{"formula": "Mg2Cd2BeTe5", "sg": "R3m", "xc": "GGA-PBEsol", "calculated Eg (direct) [eV]": 1.412}
{"formula": "HfSnO4", "sg": "Cmmm", "xc": "HSE", "calculated Eg (direct) [eV]": 4.115}